Task: estimate the rev-vdW-DF2 result for the band of the O-H stretch of hydrogen-bonded OH bonded to Si (one mode per cell) at the reacting site after the step O-H* + O-Si(nPr)Cl2* → (O)2Si(nPr)Cl* + HCl (earlier: Si(nPr)Cl3 binds at O-H and loses Cl as HCl) on amorphous SiO2 with a surface OH density of 4.1 nm⁻² (cell area 1.5 nm²) (remark: not checked against measurements; one small patch, and a learned potential made the glass; the product may have lower forms).
Answer: surface-normal component of the infrared intensity per cell 6.9 km/mol

Task: estimate the PBEsol result for the band of the Si-C stretch of CH3 bonded to Si (one mode per cell) at the reacting site after the step SiH3CH3(g) → SiH3* + CH3* (at the two atoms of one dimer (bare Si and bare Ge)) on Si(001)-2×1 with adsorbed H on all spectator sites (cell area 2.4 nm²) (remark: not checked against measurements; the product may have lower forms).
Answer: surface-normal component of the infrared intensity per cell 2.4 km/mol